compound & space group & functional & remark & highest zone-center phonon frequency [cm-1] \\
\hline
ScLi2Sb & P4/mmm & DFT-PBEsol & without LO-TO splitting & 358 \\